SrCaTiSnO6 (Pmmm) was studied in WC (remark: doubtful: it includes the strain energy of another functional's geometry), where its energy of mixing from Sr2TiSnO6 and Ca2TiSnO6 in the P4/mmm structure equals 0.884 meV/atom.